According to DFT (r2SCAN), Tm2Rh3Al9H2 (Cmcm) (no spin) has a ρ of 6.37 g/cc and a N(E_F) of 0.077 per eV per atom.
At the DFT (r2SCAN) level, Mn₃Si (I4mm, No. 107) shows a ρ of 6.36 g/cc, a cohesive energy (E_coh) of 3.81 eV/atom and a N(E_F) of 0.609 per eV per atom. Experiment gives Mn3Si (β) a density of 6.6 g/cm³ (high-temperature form).
At the DFT (r2SCAN) level, ScCu₄Sn (F-43m, No. 216) shows a ρ of 7.97 g/cc, a signed distance to the hull of all other phases (positive above) of 97 meV atom⁻¹, a cohesive energy (E_coh) of 4.01 eV/atom and a N(E_F) of 0.64 per eV per atom.
At the r2SCAN+U level, Fe₂₃O₂₅ (P-1, No. 2) shows a ρ of 5.63 g/cc and a signed distance to the hull of all other phases (positive above) of 46 meV atom⁻¹. Experiment gives Fe0.92O (alloy, wustite, NaCl type, Fm-3m) a density of 5.624 g/cm³.
At the DFT (r2SCAN) level, Ca2SnGeSi2O10 (P-1) shows a ρ of 4.39 g/cc, a signed distance to the hull of all other phases (positive above) of 1 meV atom⁻¹ and a cohesive energy (E_coh) of 5.81 eV/atom.
At the DFT (PBEsol) level, Ba₃Au₂ (R-3, No. 148) shows a ρ of 7.47 g/cc, a signed distance to the hull of all other phases (positive above) of -10 meV atom⁻¹ and a N(E_F) of 0.91 per eV per atom.
At the r2SCAN+rVV10 level, Cu6Zn5Ge (P2/m) shows a ρ of 8.65 g/cc, a signed distance to the hull of all other phases (positive above) of 39 meV atom⁻¹, a cohesive energy (E_coh) of 3.16 eV/atom and a N(E_F) of 0.24 per eV per atom.
According to DFT (r2SCAN), RbSbClF₃ (Pbca, No. 61) has a ρ of 3.89 g/cc, a signed distance to the hull of all other phases (positive above) of -5 meV atom⁻¹ and a cohesive energy (E_coh) of 3.65 eV/atom.